bilayer of α-In2Se3-type In2Te3 (fourfold side up) on α-In2Se3-type In2Te3 (fourfold side down) midway between AbBcA BaCcB and AbBcA CbAaC stacking, sites lettered from the bottom, anions in capitals; rev-vdW-DF2 (remark: not checked against measurements; a layer's own planes slip at some shifts, so it may keep its form only by symmetry; a layer's own planes begin to slip between the stable stackings; sensitive to the choice of valence shells); relative energy ΔE (reference: AbBcA BaCcB stacking): 33.03 meV per unit cell